First-principles data

At the rev-vdW-DF2 level, the decomposition of the SiN adsorbate to N and Si adatoms on ruthenium (10-15) (remark: this method missed its lab check) shows a reaction barrier measured from the adsorbed reactant of 0.77 eV.
At the rev-vdW-DF2 level, the surface reaction SiHCH3_ads → CH3_ads + SiH_ads over Mo(110) (remark: this method missed its lab check) shows a reaction barrier measured from the adsorbed reactant of 1.06 eV.
At the r2SCAN+rVV10//rev-vdW-DF2 level, the H-transfer step from adsorbed HCOOH to the Rh(111) surface, HCOOH* → HCOO* + H* (remark: the same calculation in rev-vdW-DF2 missed its lab check; the slab's lower magnetic state isn't used) shows a reaction barrier measured from the adsorbed reactant of 0.40 eV and a TS energy vs. gas-phase reactant of -0.53 eV.